Computed values

* K<sub>2</sub>PdS<sub>2</sub> in Immm, #71: HSE06, on the structure from r²SCAN+rVV10, of the electrons alone, at long wavelengths birefringence in HSE06 0.876, refractive index in HSE06 2.228
* BGd<sub>3</sub>O<sub>9</sub>W in P6<sub>3</sub>, #173: HSE06, on the structure from r²SCAN, of the electrons alone, at long wavelengths birefringence in HSE06 0.020, refractive index in HSE06 1.999
* HfO<sub>3</sub>Zn in R-3c, #167: HSE06, on the structure from r²SCAN, of the electrons alone, at long wavelengths birefringence in HSE06 0.042, refractive index in HSE06 2.022
* Al<sub>2</sub>MgN<sub>4</sub>Si in Pmn2<sub>1</sub>, #31: HSE06, on the structure from r²SCAN, of the electrons alone, at long wavelengths birefringence in HSE06 0.035, refractive index in HSE06 2.019